First-principles data

## CoPd2Ni (Pmm2)
DFT (PBEsol) results
bulk modulus: 211 GPa